Calculated properties

Sr2CdBiAs [Cmc21]
functional: r2SCAN+rVV10
incompressibility: 39 GPa

AlTi2B2N2 [R-3m]
functional: r²SCAN
incompressibility: 270 GPa

SnPtSe [Pca21]
functional: r2SCAN+rVV10
incompressibility: 123 GPa

MgY3As3Te [I-43m]
functional: r²SCAN
incompressibility: 70 GPa

Cu2Li5Si2 [P-3m1]
functional: r²SCAN
incompressibility: 48 GPa

InZr2C MAX phase [P63/mmc]
functional: PBEsol
incompressibility: 129 GPa
experiment: bulk modulus = 127 GPa (MAX phase)

In2AgLa3Se8 [I-42d]
functional: r²SCAN
incompressibility: 47 GPa

α-titanium(II) oxide [C2/m]
functional: r²SCAN
incompressibility: 207 GPa